crystal & symmetry & case & theory & remark & result \\
\hline
AlN(0001) with a mixed 3:1 NH$_{2}$:NH$_{3}$ termination, one group on every top Al atom & - & reaction N-H* + RuCpEt(CO)2 → N-Ru(C5H5)(CO)2* + C2H6 (RuCpEt(CO)2 = dicarbonyl(cyclopentadienyl)(ethyl)ruthenium), 10 Pa gas pressure, 1.00 nm² cell & transition-state theory on ωB97M-V//r²SCAN+rVV10 & r2SCAN+rVV10 missed its lab check on sticking probabilities; a lower path may exist; the polar slab has an unscreened field; with estimated vibrations & base-10 logarithm of the per-site net rate in s⁻¹ at 150 °C, assuming no competing reactions -26.9; base-10 logarithm of the per-site net rate in s⁻¹ at 250 °C, assuming no competing reactions -21.8; base-10 logarithm of the per-site net rate in s⁻¹ at 350 °C, assuming no competing reactions -18.3; base-10 logarithm of the per-site net rate in s⁻¹ at 450 °C, assuming no competing reactions -15.7 \\
gas-phase dissociation Si(allyl)Cl3 → Si(allyl)Cl2 + Cl & - & - & ωB97M-V//ωB97X-D3(BJ) & not checked against measurements & BDE(0 K) 4.86 eV \\
V_Ge near the interface of Si$_{0.5}$Ge$_{0.5}$ grown pseudomorphically on Si(001) & - & 7.8 Å from interface 1 on the Si$_{0.5}$Ge$_{0.5}$ side, at a site with 2 Ge and 2 Si nearest neighbours & TASK & one site in one model; shallow levels aren't counted; a nearby site is lower; a lower state of another sort isn't counted & stable charge state at the VBM of Si$_{0.5}$Ge$_{0.5}$ 0.00 e; stable charge q at the Si$_{0.5}$Ge$_{0.5}$ conduction-band edge Fermi level position -2 e \\
low-density a-InGaZnO$_{4}$ (ρ = 5.53 g/cm³) & - & O atom (bonded to 1 In, 1 Ga and 2 Zn; 2.55 Å from the defect) at interstitial H (charge -1; as H on metal; nearest metals Zn at 1.7 Å, Zn at 1.9 Å, Zn at 2.1 Å, Ga at 2.7 Å and Zn at 2.7 Å) & r²SCAN & such values missed their lab check; a learned potential made the glass; usually not the lowest form at this charge & ¹⁷O quadrupolar coupling constant C_Q -3.92 MHz; quadrupole asymmetry parameter η 0.20 \\
dissociation of Si(CH$_{3}$)(OC(CF$_{3}$)(CHC(CF$_{3}$)(O)))* into SiOC(CF$_{3}$)(CHC(CF$_{3}$)(O))* and CH$_{3}$* on the Cu(111) surface & - & - & harmonic transition-state theory on r²SCAN+rVV10//rev-vdW-DF2 & the same calculation in rev-vdW-DF2 missed its lab check on barriers & log10 k$_{fwd}$ (s⁻¹) at 200 °C -5.6; log10 k$_{fwd}$ (s⁻¹) at 300 °C -2.4; log10 k$_{fwd}$ (s⁻¹) at 400 °C -0.1; lg(k$_{rev}$/s⁻¹) at 300 °C, site-normalised, unit coverages 8.0 \\
gas-phase ion-pair formation e⁻ + GeMe3(OPh) → GeMe3⁺ + OPh⁻ + e⁻ & - & - & B2GP-PLYP-D3(BJ)//ωB97X-D3(BJ) & not checked against measurements & thermochemical threshold at 0 K 7.47 eV \\
Σ5 (310)[001] symmetric tilt grain boundary in L12 Al3Sc & - & - & r²SCAN + Landauer transport & this method missed its lab check on pure metals' clean boundaries & ASR (area-specific resistance) 1.79 fΩ m²; mean electron reflection probability 50.9 %; Landauer G/A 0.2841 ×10¹⁵ S/m² \\
amorphous Ga-Zn-O with Ga:Zn = 1:1 & - & O atom (bonded to 2 Ga and 1 Zn; 3.28 Å from the defect) at an O vacancy holding one H (charge +1; as H on metal; the missing O was bonded to 2 Ga and 2 Zn; nearest metals Zn at 1.6 Å, Zn at 1.9 Å, Ga at 3.1 Å, Zn at 3.1 Å and Ga at 3.2 Å) & r²SCAN & not checked against measurements; a learned potential made the glass; includes a lasting rearrangement of the glass; without the cell's charged background, about 0.2 eV higher per unit of positive charge; with the core hole its sign may differ & initial-state O 1s core-level shift (CLS) from the mean O binding energy in the defect-free film 0.34 eV; initial-state ΔBE(O 1s) vs. the same atom without the defect -0.05 eV \\
bare Mo(110) & - & Cl atom (bonded to 3 Mo of the surface) of reacted SiMe3Cl (split into C3H9Si (on Mo) and Cl (on Mo)), coverage 0.89 per nm² & RPBE ΔSCF on r²SCAN+rVV10 geometries & its lab check passed, but had no case like this; other products may be lower & Cl 2p3/2 binding energy (referenced to the Fermi level, calibrated to one measured line) 199.45 eV \\
amorphous indium zinc oxide (2:1 In:Zn) with one O replaced by Cl & - & at an O site originally bonded to Zn at 1.87 Å, In at 2.04 Å, Zn at 2.05 Å & DD-PBE0 & a learned potential made the glass; not checked against measurements; one site in one model & (+/-) defect level below the bottom of the conduction band -0.35 eV \\
isolated neutral Zn–Cs atom pair & - & lowest-energy electronic state found & scalar-relativistic r²SCAN & - & ε$_{HOMO}$(R = 3.5 Å) -2.25 eV; ε$_{HOMO}$(R = 3.75 Å) -2.29 eV \\
the second intermediate in the aqueous cleavage of the Si-N bond of Si(SiH3)(NH2)2-NHSiH3 (a cluster model of silicon-rich nitride) by HF & - & 3 further explicit waters, etchant at 1 mol/L, associative path; at this point: adduct & ωB97M-V/SMD//B3LYP-D4 & - & Si(central)–N(leaving) Wiberg index 0.84; intrinsic atomic orbital (IAO) charge on the Si center 1.41 e; partial charge on the leaving nitrogen from intrinsic atomic orbital analysis -1.17 e; WBI of the newly formed Si–F bond 0.45 \\
pristine NiSi(010) in the Pnma setting with b as the smallest lattice parameter & - & O atom (bonded to 2 Si of the surface) of reacted RuO4 (split into O3Ru (on Ni and Si) and O (on Si)), adsorbate coverage of 0.89 per nm² & r²SCAN on r²SCAN+rVV10 geometries & the thin slab distorts; the surface is metastable, as it has a lower form; other products may be lower & atoms-in-molecules (AIM) charge on O in the ground state -1.62 e; atoms-in-molecules (AIM) charge on O with the core vacancy present and its charge counted -0.99 e; gain in QTAIM electron population of the adsorbate due to the core hole (exaggerates the charge transfer) 0.44 \\
aqueous conversion of [Ti(SO4)2(H2O)4] (pentagonal bipyramidal, singlet, ligand bound by 3 sulfuryl O) to [Ti(HSO4)2(OH)2(H2O)2] (octahedral, singlet, ligand bound by 2 sulfuryl O, protonated at sulfuryl O ×2) & - & balanced by liquid water; ligand, in any protonation state: sulfate & ωB97M-V/SMD//B3LYP-D4 with 12 explicit outer waters and a learned potential's vibrations & not checked against measurements; unsure by about 10 kJ/mol & standard ΔG at 25 °C 37.0 kJ mol⁻¹ \\
niobium metal (Nb) & Im-3m & F interstitial defect, in the lowest-energy configuration along its migration path & PBEsol & this method missed its lab check & minimum principal component of the elastic dipole tensor (positive = expansive) 10.1 eV; intermediate principal elastic dipole component (sign convention: positive = expansive) 10.1 eV; highest principal component of the elastic dipole tensor, P$_{max}$ (positive for expansion of the host) 17.0 eV \\
the gas-phase abstraction Ru(chd)(CO)3 + H → Ru(cyclo[CH2CHCHCHCHCH])(CO)3 + H2 & - & chd: 1,3-cyclohexadiene & transition-state theory with Eckart tunneling on r²SCAN-D4//ωB97X-D3(BJ) & not checked against measurements & log10(k$_{∞}$/cm³ molecule⁻¹ s⁻¹) at 100 °C -9.0; log10(k$_{∞}$/cm³ molecule⁻¹ s⁻¹) at 200 °C -9.2; log10(k$_{∞}$/cm³ molecule⁻¹ s⁻¹) at 300 °C -9.3; log10(k$_{∞}$/cm³ molecule⁻¹ s⁻¹) at 400 °C -9.4 \\